beta-silicon carbide, As at an interstitial site, in the q = +5 charge state / PBEsol / nearest-neighbor As–C distance 1.91 Å / spring constant for stretching between arsenic and the closest carbon atom 12.2 eV/Å² / distance from As to each of its 2nd to 4th closest C neighbours 1.93 Å / k_stretch(As–C) for the 2nd–4th closest C atoms to As 11.2 eV/Å²
C (Fd-3m), interstitial As, charge +2, 1 unpaired electron / r²SCAN / As-C bond length (2 nearest C atoms) 1.76 Å / longitudinal force constant Φ_L(As–C) for the 2 C atoms nearest to As 30.1 eV/Å² / As–C distance (3rd nearest C atom) 1.76 Å / As–C bond-stretching force constant k (3rd closest C atom) 25.3 eV/Å² / 4th shortest As–C interatomic distance 1.79 Å / As–C stretching force constant for the 4th nearest C atom 25.2 eV/Å²